Simulation summary

* rhombohedral AlGaAs2 (space group R3m), neutral V_As (next to 4 Ga), 32-atom cell, chemical potentials of the pure elements: rev-vdW-DF2 (remark: doubtful: it includes the strain energy of another functional's geometry) formation enthalpy 2.76 eV
* orthorhombic TiSiO4 (space group Pnc2), neutral V_O (next to 1 Si and 2 Ti), 24-atom cell, chemical potentials of the pure elements: revPBE (remark: doubtful: it includes the strain energy of another functional's geometry) formation enthalpy 5.01 eV
* Sc3In2N5 (space group R-3m), neutral Sc vacancy (site 2 of 2), 30-atom cell, from the pure elements: DFT (LDA) (remark: doubtful: it includes the strain energy of another functional's geometry) formation enthalpy 9.82 eV
* B20 NiSi, neutral V_Ni, Si-rich case, periodic cell with 32 atoms: DFT-r2SCAN (remark: doubtful: it includes the strain energy of another functional's geometry) formation enthalpy 0.34 eV
* monoclinic ZnCu7 (space group P2/m), neutral V_Cu (site 4 of 5), Zn-rich case, periodic cell with 32 atoms: DFT-PBEsol formation enthalpy 1.13 eV
* orthorhombic Al9Nb2Ta (space group Immm), neutral V_Al (site 4 of 4), 36-atom cell, chemical potentials of the pure elements: SevenNet-0 (machine-learned potential) formation enthalpy 1.66 eV
* trigonal Te, neutral C_i, 27-atom cell, chemical potentials of the pure elements: r²SCAN+rVV10 (remark: doubtful: it includes the strain energy of another functional's geometry) formation enthalpy 4.11 eV
* monoclinic SnSi2Ge3 (space group Cm), neutral V_Si (site 1 of 3), 36-atom cell, chemical potentials of the pure elements: DFT-PBE (remark: doubtful) formation enthalpy 1.54 eV
* trigonal Ti2HfSi3C6 (space group P31m), neutral V_Si, 36-atom cell, chemical potentials of the pure elements: DFT-r2SCAN formation enthalpy 7.25 eV
* monoclinic AlGa5P3As3 (space group Pm), neutral V_P (site 1 of 3), 24-atom cell, chemical potentials of the pure elements: DFT-r2SCAN formation enthalpy 3.50 eV
* orthorhombic Al8MoTi3 (space group Amm2), neutral V_Ti (site 3 of 3), 36-atom cell, chemical potentials of the pure elements: DFT (LDA) (remark: doubtful: it includes the strain energy of another functional's geometry) formation enthalpy 1.79 eV
* SrPtSb (space group P-6m2), neutral Sb vacancy, under +0.75% of biaxial strain in the (0001) plane (on the ordered crystal's own axes), 24-atom cell, from the pure elements: PET-MAD-S 1.6 (machine-learned potential) formation enthalpy 2.92 eV